CsCNSe (Pnma, orthorhombic), (010) facet, 15.9 Å thin film by r2SCAN => average distance from each atom to its closest neighbor 1.835 angstrom, vertical distance between the film's topmost and bottommost nuclei 13.01 angstrom, shortest interatomic distance 1.181 angstrom
ZrTaN3 (Pnma, orthorhombic), (100) facet, 11.4 Å thin film by HSE06 => average distance from each atom to its closest neighbor 2.073 angstrom, vertical distance between the film's topmost and bottommost nuclei 10.62 angstrom, shortest interatomic distance 1.915 angstrom